According to r2SCAN+U, copper manganite (CuMn2O4) in Imma, #74 has a calculated E_gap of 0.21 eV. According to r2SCAN+U, CuNiF5 in C2, #5 has a volume of 10.9 A^3/atom. According to r2SCAN+rVV10, Ba3Mn9Sb2As6 in I-4m2, #119 has a largest local moment of 4.23 μB and a magnetic energy difference ΔE = E_other − EFM (lowest-energy other order) of -392 meV per magnetic atom. According to DFT (r2SCAN), RbPrO2 in Cmcm, #63 has a volume of 20.1 A^3/atom. According to r2SCAN+D4, PH3Cl2 in R3m, #160 has a calculated minimum direct band gap of 5.66 eV. At the hybrid DFT (HSE06) level, Tl3CdF5 in P4/nmm, #129 shows a calculated E_gap of 3.61 eV. According to r2SCAN+D3, Br in Pm-3n has a mass density of 4.52 g/cm³, a formation energy with respect to competing phases of 478 meV/atom and a density of states at the Fermi level of 1.49 per eV per atom. In the lab, Br2 (solid, Cmce) shows a density of 4.05 g/cm³. At the r2SCAN+U level, CaLa2NiO6 in P2_1/c, #14 shows an enthalpy of formation of -2.82 eV per atom.